First-principles data

Calculations on a (1 1 0)-oriented BiAgSF$_{2}$ surface (space group Cmcm) (11.0-Å-thick slab) with HSE03 (remark: doubtful: the cells may differ in a second way, such as a distortion that only some of them made, so their differences needn't come from the stated change) yield a theoretical lowest direct bandgap of 3.571 eV. Calculations on a (0 0 1)-oriented Ge$_{2}$Si$_{3}$ surface (space group C2/c) (H-capped slab of thickness 6.2 Å) with WC yield a theoretical lowest direct bandgap of 2.527 eV. Calculations on a free-standing 2D crystal of HfSeTe (space group P2$_{1}$/m) (number of layers: 2) with HSEsol yield a theoretical lowest direct bandgap of 0.561 eV. Calculations on a (1 0 0)-oriented B$_{5}$P$_{2}$AsSb$_{2}$ surface (space group C2) (11.5-Å-thick slab) with DFT (r2SCAN) yield a theoretical lowest direct bandgap of 0.478 eV.